Computed values

* Sr2Hf3O8 (C2/m): DFT-r2SCAN m_e* (4° from [001]) 0.82 mₑ, m_e* along b 1.3 mₑ, effective electron mass at 4° to the a* axis 2.3 mₑ
* CsAg2Sc3Se6 (C2/m): r²SCAN+rVV10 electron mass 12° off the a-axis 0.57 mₑ, m_e* along b 0.62 mₑ, electron effective mass at 12° from c* 1.2 mₑ
* C10H11F3O2S (P21): r²SCAN+rVV10 effective electron mass in the c direction 1.4 mₑ, m_e* along b 1.6 mₑ, electron effective mass m* parallel to the reciprocal axis a* 41 mₑ
* C13H20O2 (Cc): r²SCAN+rVV10 m_e* (2° from [001]) 3.2 mₑ, m_e* along b 17 mₑ, effective electron mass at 2° to the a* axis 47 mₑ
* C4H9Br2NO2Pb2 (P-1): r²SCAN+rVV10 electron effective mass at 7° from [01−1] 0.55 mₑ, electron mass 19° off the a-axis 3.2 mₑ, electron effective mass at 21° from [1−1−1] 44 mₑ
* Na2BaOS (Cmcm): DFT-r2SCAN effective electron mass in the c direction 0.36 mₑ, electron effective mass along [100] 0.41 mₑ, m_e* along b 0.71 mₑ
* CrPaF6 (I4/mmm): r²SCAN+U electron eff. mass (ab plane) 17 mₑ, effective electron mass in the c direction 1.9 mₑ
* Na3TaS4 (sodium tetrathiotantalate) (Fdd2): DFT-r2SCAN electron effective mass along [100] 1.4 mₑ, m_e* along b 1.5 mₑ, effective electron mass in the c direction 1.9 mₑ
* Cs6CdS4 (P63mc): r²SCAN+rVV10 electron eff. mass (ab plane) 0.45 mₑ, effective electron mass in the c direction 0.50 mₑ
* C24H30Dy2O18P6 (P-1): r²SCAN+rVV10 electron mass 8° off the a-axis 1.4 mₑ, m_e* at 18° from the (010) plane normal 4.2 mₑ
* C9H6BrNO2 (P21/c): r²SCAN+rVV10 effective electron mass in the c direction 2.2 mₑ, m_e* along b 29 mₑ
* RbCo2SbBr8 (R-3): r²SCAN+U+rVV10 electron eff. mass (ab plane) 6.7 mₑ
* TlAg2ReBr8 (P2/m): r²SCAN+rVV10 effective electron mass m*_e (∥ [10−1]) 0.32 mₑ, m_e* along b 0.92 mₑ, electron effective mass at 7° from [101] 25 mₑ
* LiCr2TaO6 (R3): r²SCAN+U electron eff. mass (ab plane) 3.3 mₑ, effective electron mass in the c direction 3.1 mₑ
* CaLaAgTe2Se (Cmcm): r²SCAN+rVV10 electron effective mass along [100] 0.47 mₑ, effective electron mass in the c direction 1.2 mₑ, m_e* along b 1.3 mₑ
* C28H40N2 (P-1): r²SCAN+rVV10 electron effective mass along [100] 16 mₑ